{"compound": "Ti2NbGa", "space_group": "Cmcm", "method": "r²SCAN", "volume [A^3/atom]": 16.4}
{"compound": "P4/mbm yttrium tetraboride (100)/F-43m SiGe(110)", "method": "r2SCAN+rVV10", "minimum interfacial distance [Å]": 2.02, "interface dipole barrier [eV]": -1.13}
{"compound": "Pm-3m scandium trialuminide (100)/P-6m2 tungsten carbide (10-10)", "method": "r2SCAN+rVV10", "work of separation per unit area [J m-2]": 4.31, "minimum interfacial distance [Å]": 2.12, "ΔΦ (ScAl3 relative to WC) [eV]": -1.11}
{"compound": "Cmcm titanium disilicide (010)/Pnma titanium monosilicide (210)", "method": "r2SCAN+rVV10", "work of separation per unit area [J m-2]": 3.18, "minimum interfacial distance [Å]": 2.41, "ΔΦ (TiSi2 relative to TiSi) [eV]": -0.212}
{"compound": "tetragonal Sc4In2O", "space_group": "I4/mmm, tetragonal", "method": "r2SCAN+rVV10", "interfacial adhesion work W_adh with Al(111) at the r²SCAN+rVV10 level [J m-2]": 1.89, "interfacial energy γ with the aluminum (111) surface calculated using r2SCAN+rVV10 [J m-2]": 0.13, "wetting ratio with the aluminum (111) surface calculated using r2SCAN with the rVV10 van der Waals correction": 0.862}
{"compound": "P4/mmm BaNb4O6(001) on F-43m CdSe(110)", "method": "r2SCAN+rVV10", "minimum interfacial distance [Å]": 2.26, "interface dipole barrier [eV]": -3.05}
{"compound": "I41md TaAs(001) on P-1 HfZrO4(101) [baddeleyite (-101)]", "method": "r2SCAN+rVV10 with HSE06 band edges", "remark": "this method failed a lab check: a barrier's change between two metals on one substrate", "ΦBn [eV]": 0.823, "ΦBp [eV]": 4.55}
{"compound": "Pm-3m HoTl(100) on top of P63/mmc SrCuAs(10-10)", "method": "r2SCAN+rVV10 with HSE06 band edges", "remark": "this method failed a lab check: a barrier's change between two metals on one substrate; 4f levels left out", "ΦBn [eV]": 0.547, "ΦBp [eV]": -0.0229}
{"compound": "P-6m2 tungsten carbide (10-10)/I23 Bi12GeO20(110)", "method": "r2SCAN+rVV10", "minimum interfacial distance [Å]": 2.61, "interface dipole barrier [eV]": 0.347}
{"compound": "Pm-3m YZn(110) on top of Pm-3m Ca3SnO(110)", "method": "r2SCAN+rVV10 with HSE06 band edges", "remark": "this method failed a lab check: a barrier's change between two metals on one substrate", "ΦBn [eV]": 0.581, "ΦBp [eV]": -0.341}
{"compound": "vertical titanium nitride bromide/hafnium triselenide heterostructure of monolayers", "method": "r2SCAN+rVV10", "remark": "unreliable, as it has next to no gap", "interlayer adhesion energy [meV/Å²]": 13.1, "interlayer separation [Å]": 3.51, "interfacial dipole step ΔV [eV]": -0.0189}
{"compound": "yttrium arsenide/zinc telluride (110) Schottky junction", "method": "r2SCAN with HSE06 band edges", "remark": "this method failed a lab check: a barrier's change between two contacts on one III–V crystal; this method failed a lab check: a barrier's change between two nitrides or other such compounds on Si or Ge", "ΦBn [eV]": 0.692, "ΦBp [eV]": 1.27}
{"compound": "vertical W0.5Mo0.5Te2/zirconium disulfide heterostructure of monolayers", "method": "r2SCAN+rVV10", "remark": "unreliable, as it has next to no gap", "interlayer adhesion energy [meV/Å²]": 15.9, "interlayer separation [Å]": 3.58, "interfacial dipole step ΔV [eV]": -0.269}
{"compound": "hexagonal Y3Rh2Cd3", "space_group": "P-62m, hexagonal", "system": "partner: Mg(0001), face: (1 0 0)", "method": "r2SCAN+rVV10", "interfacial adhesion work W_adh with Mg(0001) at the r²SCAN+rVV10 level [J m-2]": 1.86, "wetting ratio with the magnesium (0001) surface calculated using r2SCAN with the rVV10 van der Waals correction": 1.316}
{"compound": "tetragonal MgCdZn2S4", "space_group": "I-42m, tetragonal", "method": "HSE06", "calculated smallest direct band-gap energy Eg,dir [eV]": 3.21}
{"compound": "I-42m copper cadmium germanium selenide (001)/F-43m aluminum arsenide (110) heterojunction, lattice match 2", "method": "r2SCAN+rVV10 with HSE06 band edges", "VBO (Cu2CdGeSe4 relative to AlAs) [eV]": 0.632, "CBO (Cu2CdGeSe4 relative to AlAs) [eV]": -0.520}
{"compound": "R-3m Ba3Nb2O8(01-12) on P-3m1 BaMg2Bi2(10-11)", "method": "r2SCAN+rVV10", "work of separation per unit area [J m-2]": 0.693, "minimum interfacial distance [Å]": 1.97, "interface dipole barrier [eV]": -1.67}
{"compound": "Ibam Ba2ZnBi2(010)/Fm-3m barium sulfide (100)", "method": "r2SCAN+rVV10", "work of separation per unit area [J m-2]": 0.413, "minimum interfacial distance [Å]": 3.37, "interface dipole barrier [eV]": 0.377}
{"compound": "In0.1875Al0.1875Ga0.625P/AlP0.9375As0.0625 heterojunction on In0.0625Ga0.9375P(001)", "method": "HSE06 + SOC", "CBO (AlP0.9375As0.0625 relative to In0.1875Al0.1875Ga0.625P) [eV]": -0.437, "VBO (In0.1875Al0.1875Ga0.625P relative to AlP0.9375As0.0625) [eV]": 0.499, "calculated bandgap of In0.1875Al0.1875Ga0.625P [eV]": 2.12, "calculated bandgap of AlP0.9375As0.0625 [eV]": 2.18}
{"compound": "Al3Sc(111) on Al2O3(11−20) (corundum structure)", "method": "r2SCAN+rVV10", "remark": "this method failed a lab check: a work of adhesion's change between two substrates", "interface separation energy [J m-2]": 1.25, "work of adhesion (lesser of the work of separation and twice the metal surface energy) [J m-2]": 1.25, "contact angle [°]": 99.7}
{"compound": "Pm-3m PrB6(111) on Fm-3m Cu(100), fit 3", "method": "r2SCAN+rVV10", "work of separation per unit area [J m-2]": 2.31, "minimum interfacial distance [Å]": 2.02, "ΔΦ (PrB6 relative to Cu) [eV]": -0.545}
{"compound": "P4mm barium titanate (100)/P4/nmm lanthanum oxyfluoride (001) heterojunction", "method": "r2SCAN+rVV10 with HSE06 band edges", "VBO (BaTiO3 relative to LaOF) [eV]": -0.808, "CBO (BaTiO3 relative to LaOF) [eV]": -3.92}
{"compound": "Y2MgNi16", "space_group": "R3m", "system": "(21-31) surface", "method": "r²SCAN", "γ_surf [J m-2]": 2.10}
{"compound": "Amm2 La4O4Se3(110)/Fm-3m calcium telluride (100) heterojunction", "method": "r2SCAN+rVV10 with HSE06 band edges", "VBO (La4O4Se3 relative to CaTe) [eV]": -0.789, "CBO (La4O4Se3 relative to CaTe) [eV]": -0.584}
{"compound": "Pm-3m SrHg(110) on P63/mmc BN(0001)", "method": "r2SCAN+rVV10", "minimum interfacial distance [Å]": 3.37, "interface dipole barrier [eV]": 1.08}
{"compound": "Ag(111) on Sc2O3(110) (bixbyite structure)", "method": "r2SCAN+rVV10 with HSE06 band edges", "ΦBn [eV]": 2.69}
{"compound": "Pbcn calcium metaborate (001)/R-3c alumina(0001) heterojunction", "method": "r2SCAN+rVV10 with HSE06 band edges", "VBO (CaB2O4 relative to Al2O3) [eV]": -0.181, "CBO (CaB2O4 relative to Al2O3) [eV]": -1.16}
{"compound": "P-421m AgYTe2(101)/F-43m indium phosphide (111)A, lattice match 3", "method": "r2SCAN+rVV10", "work of separation per unit area [J m-2]": 1.01, "minimum interfacial distance [Å]": 2.48, "interface dipole barrier [eV]": 0.222}
{"compound": "niobium electrode on a-HfSiO4", "method": "r2SCAN with HSE06 band edges", "remark": "a learned potential made the glass; doubtful", "ΦBp [eV]": 4.77}
{"compound": "Fm-3m germanium telluride (100)/Pa-3 platinum diarsenide (100) heterojunction", "method": "r2SCAN+rVV10 with HSE06 band edges", "CBO (GeTe relative to PtAs2) [eV]": 0.417}
{"compound": "P63/mmc silver aluminate (10-10)/Pm-3m barium stannate (110)", "method": "r2SCAN+rVV10", "work of separation per unit area [J m-2]": 0.946, "minimum interfacial distance [Å]": 1.96, "interface dipole barrier [eV]": 0.776}
{"compound": "P2/c scandium niobate (010)/P213 RuGe(100)", "method": "r2SCAN+rVV10", "work of separation per unit area [J m-2]": 1.19, "minimum interfacial distance [Å]": 2.13, "interface dipole barrier [eV]": -0.183}